| Formula | Symmetry | Case | Method | Remark | Result |
|---|---|---|---|---|---|
| substitutional Se on the site of a threefold N with two Ga and one Al neighbours, near the SiO2/polar Al0.25Ga0.75N interface | - | 1.1 Å deep in Al0.25Ga0.75N, interface 2, N-face (000-1) Al0.25Ga0.75N/SiO2 | HSE06 | one site in one model; its depth differs with its charge | total spin moment in charge state +2 0.00 μB; d(Se–O), shortest bond of the Se atom, q = +2 1.892 angstrom; IAO charge on the selenium atom (q = +2) 0.43 e |
| H-terminated Ge(100)-(2×1) (one H per dimer atom) | - | surface Ge atom (bonded to H and 2 Ge, and to C of the adsorbate; 0.1 Å above the adsorbate-free surface's top heavy atom) beside reacted InMe3 (split into C2H6In (on Ge) and CH3 (on Ge)), areal coverage of 0.78 per square nanometer | HSE06 ΔSCF on r²SCAN+rVV10 geometries | its lab check passed, but had no case like this; a 3p hole stands in for the 3d one; other products may be lower | binding energy Eb of the germanium 3d5/2 level with respect to the vacuum level of the surface without adsorbates (calibrated to one measured line) 34.14 eV; binding energy offset of the germanium 3d5/2 photoemission peak from the substrate's own peak 0.43 eV |
| m-hafnium(IV) oxide | - | scandium on the hafnium site complexed with tungsten on the hafnium site (Sc_Hf–W_Hf), charge +1, atom: Sc with 7 O at 2.04 to 2.30 Å, part of the defect | PBEsol ΔSCF on r²SCAN geometries | such values missed their lab check, which had only other elements | Sc 2p core-level binding energy shift relative to substitutional Sc on the Hf site in charge state -1 0.55 eV |
| Nb4N3 | I4/mmm | hydrogen hopping between interstitial positions, slowest axis [001], without tunneling correction | r²SCAN + harmonic transition-state theory | not checked against measurements; a lower path may have been missed | base-10 logarithm of the diffusivity D (m²/s) at 100 °C -52.5; base-10 logarithm of the diffusivity D (m²/s) at 400 °C -31.2; base-10 logarithm of the diffusivity D (m²/s) at 800 °C -21.5; Arrhenius activation energy Ea of diffusion at 400 °C 3.51 eV; log10 D0 (D0 in m²/s, T = 400 °C) -4.9 |
| ordered Hf0.5Zr0.5O2 | Pc | platinum on the hafnium site (Pt_Hf), polar orthorhombic phase, Hf and Zr in alternate (001) planes, charge -1, spin 1/2, about C1 symmetry, nucleus: Zr with 7 O at 2.03 to 2.28 Å, 3.22 Å from the atom with the most spin | DD-PBE0 on HSE06 geometries | - | ∫(ρ↑ − ρ↓) dV over the atom's Voronoi cell -0.002 electrons |
| breaking of the Si-Ge bond in a cluster model of SiGe, Si(GeH3)(OH)2-GeH3, on reaction with HF in the aqueous phase | - | extra explicit waters: 2, etchant: 1 M, mechanism: associative | ωB97M-V/SMD//B3LYP-D4 | this method missed its lab check; ωB97M-V's barriers for Ge and SiGe are far above those from measured etch rates | ΔG‡(25 °C, largest rise from reactants or any earlier minimum) 63.9 kJ mol⁻¹; base-10 logarithm of the per-bond Eyring rate in s⁻¹ at 25 °C and an etchant concentration of 1 mol L⁻¹ 1.6; log10 k_Eyring (second order, per bond, k in L mol⁻¹ s⁻¹, dilute limit, 25 °C) 1.6 |
| N on Si's site with added H near the interface of SiO2 on Si0.75Ge0.25(001) strained to Si | - | 8.1 Å from interface 1 on the Si0.75Ge0.25 side | HISS | one site in one model; one charge is only metastable; the passivant doesn't stay bonded at the defect; the same calculation in HSE06 missed its lab check | Et − Ev (+1/0), Si0.75Ge0.25 -0.28 eV |
| entrance-channel complex of the gas-phase MoO2(CH3O)Br + CH3OH → MoO2(CH3O)2 + HBr protolysis | - | total electron spin 0 | ωB97X-D3(BJ) | - | Mo-Br bond length (bond that breaks during the reaction) 2.50 angstrom; Mayer bond order (MBO) of the Mo–Br bond cleaved during the reaction 0.86; H-O bond length (bond that breaks during the reaction) 0.97 angstrom; Mayer bond order (MBO) of the H–O bond cleaved during the reaction 0.94; Mo-O bond distance (bond that forms during the reaction) 2.29 angstrom; Mo-O MBO (bond formed on reaction) 0.30 |